Calculated properties

We ran HSE on the point defect V_Zr in baddeleyite (zirconia) (charge -3, spin 1/2, about C1 symmetry, nucleus: Zr with 7 O at 2.06 to 2.28 Å, 4.08 Å from the atom with the most spin) (remark: this charge is never the stable one; the isotropic part is numerically unsure by about 3 MHz; the isotropic part lacks core polarization) and found that its ⁹¹Zr isotropic hyperfine coupling constant is -10.6 MHz.